DFT results

Calculations on an O atom (bonded to C; O-C 1.14 Å) of intact adsorbed W(CO)6 on clean C54-TiSi₂(001) (coverage 0.64 per nm²) with r2SCAN+rVV10 (remark: the thin slab distorts; the surface is metastable, as it has a lower form; at best metastable, as a reacted form is lower) yield a vertical distance above the highest heavy atom of the adsorbate-free surface of 4.1 Å.